First-principles data

r²SCAN+rVV10 run on YSiTe3 [R-3] (remark: with a line 78% as strong at 144 cm⁻¹) finished: Raman shift of the strongest line above 50 cm⁻¹ = 112 cm-1